Calculated properties

Formula; System; Method; Bader charge of Al (ground state) [e]; Change in the Bader charge of Al (from the perfect crystal) [e]
AlN; sulfur–gallium defect pair (S_{N}–Ga_{Al}), charge -1, atom: Al with 3 N at 1.85 to 1.86 Å and 1 S at 2.21 Å, 2.2 Å from the defect; r2SCAN; 2.39; -0.02